Compound; Symmetry; Case; Method; Remark; Solute–vacancy binding energy (positive = attractive) [eV]
WC; P-6m2; Au migration by the vacancy mechanism, on W's site, paired with a vacancy of W; r2SCAN meta-GGA; not checked against measurements; 1.23
Al3 Ni2; P-3m1; vacancy-mediated sodium diffusion, on Al's site, paired with a vacancy of Al; RPBE on r2SCAN geometries; "not checked against measurements; the host rearranges differently round the pair and the lone vacancy"; 1.33
Mo2C; Pbcn; Ag migration by the vacancy mechanism, on Mo's site, paired with a vacancy of Mo, axes a < c < b; optB86b-vdW on r2SCAN geometries; not checked against measurements; 0.48
MoSi2; I4/mmm; Y migration by the vacancy mechanism, on Mo's site, paired with a vacancy of Mo; optB86b-vdW on r2SCAN geometries; "not checked against measurements; may not be converged with the cell's size"; 0.34